[DFT (r2SCAN)] Al segregated at the Σ7 (21-30)[0001] symmetric tilt grain boundary in hcp Ru, 1 solute atom per 0.61 nm² (remark: this method missed its lab check): E_seg at the most favorable segregation site, relative to a substitutional site in bulk Ru (negative if bound) = -0.75 eV